Q: What does transition-state theory on rev-vdW-DF2 on r²SCAN+rVV10 geometries give for one He atom in amorphous-phase As2Se3 (remark: not checked against measurements; a learned potential made the glass; uncertain by an order of magnitude or more; a real film may be far more permeable; in some cells a lower path may be missing, or the top is approximate, as no saddle converged)?
A: The log₁₀[P/(mol m⁻¹ s⁻¹ Pa⁻¹)] for the dilute gas at 25 °C, 5-cell median is -21.7, the log₁₀[P/(mol m⁻¹ s⁻¹ Pa⁻¹)] for the dilute gas at 200 °C, 5-cell median is -18.4 and the log₁₀[P/(mol m⁻¹ s⁻¹ Pa⁻¹)] for the dilute gas at 400 °C, 5-cell median is -16.8.

Q: What does transition-state theory on r²SCAN+rVV10 give for one H2O molecule in amorphous-phase TiSi2O6 (at one cell's bottleneck, in a ring of 4 Ti, 6 Si and 10 O atoms, centred 2.05 Å from the nearest atom of the undisturbed glass, closest contact H to O 1.82 Å) (remark: not checked against measurements; a learned potential made the glass; may hold only below about 10^-4 Pa; a lower path may be missing; uncertain by an order of magnitude or more; a real film may be far more permeable)?
A: The log10 permeability coefficient (mol m⁻¹ s⁻¹ Pa⁻¹) for that cell at 25 °C, dilute gas is -18.1.

Task: estimate the transition-state theory on r²SCAN+rVV10 result for one He atom in Si52N56H16 supercell representing Si-rich amorphous SiN:H with 13 at% H (at one cell's bottleneck, in a ring of 6 Si and 6 N atoms, centred 1.89 Å from the nearest atom of the undisturbed glass, closest contact He to N 2.14 Å) (remark: not checked against measurements; the glass is a bond-switching model; uncertain by an order of magnitude or more; a real film may be far more permeable).
Answer: log10 permeability coefficient (mol m⁻¹ s⁻¹ Pa⁻¹) for that cell at 25 °C, dilute gas -35.9, log10 permeability coefficient (mol m⁻¹ s⁻¹ Pa⁻¹) for that cell at 200 °C, dilute gas -27.6 and log10 permeability coefficient (mol m⁻¹ s⁻¹ Pa⁻¹) for that cell at 400 °C, dilute gas -23.4

Q: What does transition-state theory on r²SCAN+rVV10 give for one Kr atom in amorphous-phase Al2SiO5 (at one cell's bottleneck, in a ring of 3 Al, 3 Si and 6 O atoms, centred 2.19 Å from the nearest atom of the undisturbed glass, closest contact Kr to O 2.56 Å) (remark: not checked against measurements; a learned potential made the glass; bonds of the glass change; uncertain by an order of magnitude or more; a real film may be far more permeable)?
A: The log10 permeability coefficient (mol m⁻¹ s⁻¹ Pa⁻¹) for that cell at 25 °C, dilute gas is -75.3, the log10 permeability coefficient (mol m⁻¹ s⁻¹ Pa⁻¹) for that cell at 200 °C, dilute gas is -52.9, the log10 permeability coefficient (mol m⁻¹ s⁻¹ Pa⁻¹) for that cell at 400 °C, dilute gas is -41.5 and the log10 permeability coefficient (mol m⁻¹ s⁻¹ Pa⁻¹) for that cell at 900 °C, dilute gas is -30.0.

Task: estimate the transition-state theory on PBE0-D3(BJ) on r²SCAN+rVV10 geometries result for one CO molecule in amorphous GeSe2 (remark: not checked against measurements; a learned potential made the glass; uncertain by an order of magnitude or more; a real film may be far more permeable; in some cells a lower path may be missing, or one of the path's saddles is unconfirmed, so the barrier may be too low, or what the saddle joins is unconfirmed, or the top is approximate, as no saddle converged).
Answer: log₁₀[P/(mol m⁻¹ s⁻¹ Pa⁻¹)] for the dilute gas at 25 °C, 5-cell median -23.9, log₁₀[P/(mol m⁻¹ s⁻¹ Pa⁻¹)] for the dilute gas at 200 °C, 5-cell median -20.6 and log₁₀[P/(mol m⁻¹ s⁻¹ Pa⁻¹)] for the dilute gas at 400 °C, 5-cell median -18.8

Q: What does transition-state theory on r²SCAN+rVV10 give for one N2 molecule in glassy SiO_x at x = 1.75 (Si40O70 structural model) (at one cell's bottleneck, in a ring of 7 Si and 7 O atoms, centred 1.96 Å from the nearest atom of the undisturbed glass, closest contact N to O 2.54 Å) (remark: not checked against measurements; the glass is a bond-switching model; uncertain by an order of magnitude or more; a real film may be far more permeable)?
A: The log10 permeability coefficient (mol m⁻¹ s⁻¹ Pa⁻¹) for that cell at 25 °C, dilute gas is -32.7, the log10 permeability coefficient (mol m⁻¹ s⁻¹ Pa⁻¹) for that cell at 200 °C, dilute gas is -26.2, the log10 permeability coefficient (mol m⁻¹ s⁻¹ Pa⁻¹) for that cell at 400 °C, dilute gas is -22.9 and the log10 permeability coefficient (mol m⁻¹ s⁻¹ Pa⁻¹) for that cell at 900 °C, dilute gas is -19.4.

Task: estimate the transition-state theory on r²SCAN+rVV10 result for one Kr atom in amorphous-phase Al3O3N (at one cell's bottleneck, in a ring of 5 Al, 2 N and 3 O atoms, centred 1.84 Å from the nearest atom of the undisturbed glass, closest contact Kr to N 2.47 Å) (remark: not checked against measurements; a learned potential made the glass; bonds of the glass change; a lower path may be missing; uncertain by an order of magnitude or more; a real film may be far more permeable).
Answer: log10 permeability coefficient (mol m⁻¹ s⁻¹ Pa⁻¹) for that cell at 25 °C, dilute gas -131.7, log10 permeability coefficient (mol m⁻¹ s⁻¹ Pa⁻¹) for that cell at 200 °C, dilute gas -88.4 and log10 permeability coefficient (mol m⁻¹ s⁻¹ Pa⁻¹) for that cell at 400 °C, dilute gas -66.4

Task: estimate the transition-state theory on r²SCAN+rVV10 result for one NO molecule in H-free amorphous silicon oxycarbide with 9 at.% C (Si42C10O64 model) (at one cell's bottleneck, in a ring of 8 Si, 1 C and 7 O atoms, centred 2.29 Å from the nearest atom of the undisturbed glass, closest contact O to O 2.50 Å) (remark: not checked against measurements; the glass is a bond-switching model; the search can miss sites where the gas takes an electron or reacts; the barrier is only a lower bound for its path; uncertain by an order of magnitude or more; a real film may be far more permeable).
Answer: log10 permeability coefficient (mol m⁻¹ s⁻¹ Pa⁻¹) for that cell at 25 °C, dilute gas -23.5, log10 permeability coefficient (mol m⁻¹ s⁻¹ Pa⁻¹) for that cell at 200 °C, dilute gas -20.5, log10 permeability coefficient (mol m⁻¹ s⁻¹ Pa⁻¹) for that cell at 400 °C, dilute gas -18.9 and log10 permeability coefficient (mol m⁻¹ s⁻¹ Pa⁻¹) for that cell at 900 °C, dilute gas -17.2

Q: What does transition-state theory on r²SCAN+rVV10 give for one CO2 molecule in BSG (Si30B8O72, B:Si = 4:15) (at one cell's bottleneck, in a ring of 8 Si, 2 B and 10 O atoms, centred 1.78 Å from the nearest atom of the undisturbed glass, closest contact C to O 2.39 Å) (remark: not checked against measurements; the glass is a bond-switching model; uncertain by an order of magnitude or more; a real film may be far more permeable)?
A: The log10 permeability coefficient (mol m⁻¹ s⁻¹ Pa⁻¹) for that cell at 200 °C, dilute gas is -26.1, the log10 permeability coefficient (mol m⁻¹ s⁻¹ Pa⁻¹) for that cell at 400 °C, dilute gas is -23.0 and the log10 permeability coefficient (mol m⁻¹ s⁻¹ Pa⁻¹) for that cell at 900 °C, dilute gas is -19.7.

Task: estimate the transition-state theory on r²SCAN+rVV10 result for one Cl2 molecule in amorphous GeS2 (at one cell's bottleneck, in a ring of 9 Ge and 9 S atoms, centred 2.16 Å from the nearest atom of the undisturbed glass, closest contact Cl to S 3.08 Å) (remark: not checked against measurements; a learned potential made the glass; for the intact gas, which may also react with the glass; one of the path's saddles is unconfirmed, so the barrier may be too low; uncertain by an order of magnitude or more; a real film may be far more permeable).
Answer: log10 permeability coefficient (mol m⁻¹ s⁻¹ Pa⁻¹) for that cell at 200 °C, dilute gas -18.2 and log10 permeability coefficient (mol m⁻¹ s⁻¹ Pa⁻¹) for that cell at 400 °C, dilute gas -17.3

Q: What does transition-state theory on r²SCAN+rVV10 give for one NO molecule in PSG with a cation fraction P/(P + Si) of 1/9 (model Si32P4O74) (at one cell's bottleneck, in a ring of 6 Si, 2 P and 8 O atoms, centred 1.5 Å from the nearest atom of the undisturbed glass, closest contact N to O 2.16 Å) (remark: not checked against measurements; the glass is a bond-switching model; the search can miss sites where the gas takes an electron or reacts; uncertain by an order of magnitude or more; a real film may be far more permeable)?
A: The log10 permeability coefficient (mol m⁻¹ s⁻¹ Pa⁻¹) for that cell at 25 °C, dilute gas is -29.3, the log10 permeability coefficient (mol m⁻¹ s⁻¹ Pa⁻¹) for that cell at 200 °C, dilute gas is -24.3, the log10 permeability coefficient (mol m⁻¹ s⁻¹ Pa⁻¹) for that cell at 400 °C, dilute gas is -21.7 and the log10 permeability coefficient (mol m⁻¹ s⁻¹ Pa⁻¹) for that cell at 900 °C, dilute gas is -18.9.

Task: estimate the transition-state theory on r²SCAN+rVV10 result for one He atom in amorphous Hf2Si2O5N2 (at one cell's bottleneck, in a ring of 3 Hf, 2 Si, 2 N and 3 O atoms, centred 1.93 Å from the nearest atom of the undisturbed glass, closest contact He to O 2.08 Å) (remark: not checked against measurements; a learned potential made the glass; uncertain by an order of magnitude or more; a real film may be far more permeable).
Answer: log10 permeability coefficient (mol m⁻¹ s⁻¹ Pa⁻¹) for that cell at 25 °C, dilute gas -28.4, log10 permeability coefficient (mol m⁻¹ s⁻¹ Pa⁻¹) for that cell at 200 °C, dilute gas -22.8, log10 permeability coefficient (mol m⁻¹ s⁻¹ Pa⁻¹) for that cell at 400 °C, dilute gas -20.0 and log10 permeability coefficient (mol m⁻¹ s⁻¹ Pa⁻¹) for that cell at 900 °C, dilute gas -17.2